First-principles data

B–Ne pair (neutral atoms, isolated), lowest electronic state found, head-on collision, by centre-of-mass energy
functional: scalar-relativistic CCSD(T)
remark: not checked against measurements
r_min at 1000 eV: 0.2221 angstrom
r_min at 3000 eV: 0.1202 angstrom

loss of neutral OH on electron ionization of gas-phase Y(OH) to leave Y⁺ and 2 free electrons
functional: B2GP-PLYP-D3(BJ)//ωB97X-D3(BJ)
remark: not checked against measurements; a ground state's spin is unsure
minimum energy thermochemically required for the reaction at 0 K: 11.80 eV

HfSiO₄ (space group I4₁/amd), Hf vacancy (V_Hf), in its lowest form at each charge
functional: r2SCAN meta-GGA
remark: a doubtful state; not checked against measurements
E(−2/−4) - E_VBM: 1.21 eV
pressure coefficient of the (-2/-4) transition level relative to the valence band maximum: 20 meV/GPa
rate of change with pressure of E_C − E_T for the (-2/-4) level: 5 meV/GPa

NH₃ on Mo(321)
functional: rev-vdW-DF2
remark: this method missed its lab check
binding energy to the surface (negative if bound): -1.19 eV

AlN (wurtzite), Gd content 8.33% of cation sites, (0001) film at +1% biaxial strain, one quasi-random Al44Gd4N48 cell
functional: HSE06 on r²SCAN+rVV10 geometries
remark: this method missed its lab check; 4f levels left out
calculated energy band gap (counting any defect levels): 4.75 eV

alpha-BeO, Be vacancy complexed with H in an interstitial position (V_Be–Hᵢ), charge -1
functional: r2SCAN meta-GGA
avg. Bader charge (2 Be sites, 2.8 Å from defect center): 1.72 e
avg. Bader charge (2 Be sites, 2.9 Å from defect center): 1.72 e

the gas-phase reaction AlCl(NMe2)2 → AlCl(NMe2) + NMe2
functional: ωB97M(2)//PBE0-D3(BJ)
remark: not checked against measurements
enthalpy of bond dissociation at 298 K: 383.9 kJ mol⁻¹

LaF₃(0001) slab, reaction La* + 3 F* + H(Me2amd)(g) → La vacancy + LaF2(Me2amd)(g) + HF(g) (Me2amd = N,N'-dimethylacetamidinate) at a top La atom (originally bonded to 9 F), 1.33 nm² cell
functional: rev-vdW-DF2//r²SCAN+rVV10
remark: r2SCAN+rVV10 missed its lab check on which materials etch
total reaction energy per atom removed: 5.73 eV

β-Si₃N₄(0001) surface with 6.0 NH₂ and 6.0 NH groups per nm², C atom (in C2F3O2, which has no bond to the surface; bonded to 2 O and C) of reacted CF3COOH (split into C2F3O2 (with no bond to the surface) and H (on N)), coverage 0.67 per nm²
functional: r²SCAN ΔSCF on r²SCAN+rVV10 geometries
remark: not checked against measurements; other products may be lower; less sure, as electrons probably drifted into a level that the hole pulls down
BE(C 1s) − BE(C 1s, C bonded to 2 O and C in CF₃COOH gas): -4.01 eV
final-state contribution to the C 1s core-level shift relative to C bonded to 2 O and C in gas-phase CF₃COOH: -1.47 eV

AlRh (space group Pm3̄m), free-standing [100] NW (diameter 0.48 nm), 4 atoms per repeat, as Al2Rh2
functional: PBEsol on rescaled r²SCAN geometries
remark: not checked against measurements
excess energy with respect to bulk at 0 K: 1.823 eV/atom
energy relative to bulk, normalised to the nominal surface area (T = 0 K): 2.64 J m⁻²

reaction Al(Me-amd)(CH3)* → Al(Me-amd)* + CH3* on Rh(111), Me-amd: N,N'-dimethylacetamidinate
functional: optB88-vdW//rev-vdW-DF2
remark: the same calculation in rev-vdW-DF2 missed its lab check; no saddle, as the path falls straight to the products
forward barrier on the proposed reaction coordinate, measured from the adsorbed reactant: 0.67 eV

gaseous SnHI2, name: hydridodiiodotin
functional: ωB97M-V//ωB97X-D3(BJ)
remark: not checked against measurements
vertical IE: 8.32 eV
adiabatic ionisation potential (AIP): 7.62 eV
EA (adiabatic): 3.35 eV

Si(100)-(2×1) passivated with one Cl per dimer atom (two per dimer), etch step (*Ge)2SiCl2 + HCl(g) → (*Ge)SiCl3 + *GeH (HCl breaking the Si-Ge back bond; once the site has reacted with 1 Cl2; Ge in place of two of the site's Si neighbours), 1.18 nm² cell
functional: transition-state theory on HSE06-D3(BJ)//r²SCAN+rVV10
remark: r2SCAN+rVV10 missed its lab check on barriers; a lower path may exist; includes the strain of a crowded layer
log10 of the rate per vacant site in s⁻¹ for barrier crossing from the gas phase, 1 Torr and 25 °C: -27.2
log10 of the rate per vacant site in s⁻¹ for barrier crossing from the gas phase, 1 Torr and 250 °C: -14.5
log10 of the rate per vacant site in s⁻¹ for barrier crossing from the gas phase, 1 Torr and 600 °C: -7.5
log10 of the unimolecular rate constant in s⁻¹ at 25 °C, adsorbed state to transition state: -21.1
log10 of the unimolecular rate constant in s⁻¹ at 250 °C, adsorbed state to transition state: -7.4

(100)-oriented TiO₂/HfO₂ superlattice in the rutile structure, 3 and 3 cation planes in turn, stress-free, space group P2, the ideal rutile cell's axes, single domain at 0 K and fixed strain
functional: r²SCAN+rVV10 with PBEsol's Born charges and ε∞
remark: this method missed its lab check; the cell is polar, so this may be a frozen ferroelectric's response; undoped rutile TiO2 comes out much too soft
⟨ε_s⟩: 39.4
static dielectric constant along the stacking direction: 36.6
ε_a(0): 36.6
static dielectric constant along b: 45.0
static dielectric tensor component ε_cc: 36.7

gas-phase dissociation Ir(hfac)(cod)⁺ → Ir(hfac)⁺ + cod, cod: 1,5-cyclooctadiene, hfac: hexafluoroacetylacetonato
functional: ωB97M-V//ωB97X-D3(BJ)
remark: not checked against measurements
reaction energy for dissociation at 0 K: 5.53 eV

the reaction AlH3I* → AlH2I* + H* on Al/Sc-terminated Al3Sc(111)
functional: optB88-vdW//rev-vdW-DF2
remark: the same calculation in rev-vdW-DF2 missed its lab check; a pose with a barely broken bond is lower; the saddle has no imaginary mode on a rigid slab
activation barrier relative to the adsorbed reactant: 0.01 eV